First-principles data

formula  space group  functional  r²SCAN bandgap excluding SOC [eV]
Si3PH9  P21/c, No. 14  DFT-r2SCAN  4.45
BiAs3Se6  P21/m  DFT-r2SCAN  0.71